Computed values

MgIrP (Pnma), (112) surface by PET-MAD -> E_TS for H2O dissociation (relaxed and evaluated with an ML potential) -0.47 eV, ΔE_ads of undissociated H2O (relaxed and computed with an ML potential) -0.99 eV, MLIP energy of adjacent coadsorbed H2O fragments (MLIP-relaxed structures) -1.50 eV
PtZnSn (F-43m, No. 216), (1 1 1) surface plane by PET-MAD -> E_TS for H2O dissociation (relaxed and evaluated with an ML potential) 0.42 eV, ΔE_ads of undissociated H2O (relaxed and computed with an ML potential) -0.46 eV, MLIP energy of adjacent coadsorbed H2O fragments (MLIP-relaxed structures) -0.13 eV